Formula & Case & Method & Remark & Net s spin on the atom (in its PAW sphere) [electrons] & Net p spin on the atom (in its PAW sphere) [electrons] & Net d spin on the atom (in its PAW sphere) [electrons] \\
\hline
a-InGaZnO4 (low density, 5.24 g/cc) & Zn atom (neighbours O at 1.87, 1.91 and 1.99 Å; H at 1.74 Å; nearest metal Ga at 2.84 Å; 1.74 Å from the defect) at interstitial H (charge 0; as H on metal; nearest metals Zn at 1.7 Å, Zn at 1.8 Å, In at 3.0 Å, Zn at 3.1 Å and Ga at 3.5 Å) & LAK on r2SCAN geometries & a learned potential made the glass; the structure isn't a minimum in HSE06; this form is never the stable one in HSE06 & -0.003 & 0.031 & 0.060 \\